Compound; Case; Theory; Remark; Anisotropic component (A∥ − A_iso)/2 of the ⁹¹Zr hyperfine tensor [MHz]
baddeleyite (zirconia); Pd on the Zr site (PdZr), charge -3, spin 1/2, about C1 symmetry, nucleus: Zr with 7 O at 2.06 to 2.32 Å, 2.93 Å from the atom with the most spin; DD-PBE0 on HSE06 geometries; "hardly checked against measurements for such a metal; the isotropic part lacks core polarization"; -0.25